Computed values

HSE12 predicts that Mg₂Zn₂S₃Te (Cm) has a calculated smallest direct gap of 2.497 eV.

PBEsol+SOC predicts that a thin film exposing the (101̄0) face of CoSn (about 10 Å thick, with Si for the outermost Sn) has a work function of 4.88 eV.

r2SCAN predicts that HfZr₃Bi₄ (Pmmn) has a density of states within about 0.4 eV of the Fermi level of 0.549 states/eV per atom.

PET-OMat-S (machine-learned potential) gives neutral Cᵢ in TiCoAl₄ (Amm2) (36-atom cell, from the pure elements) a defect formation energy of 1.13 eV.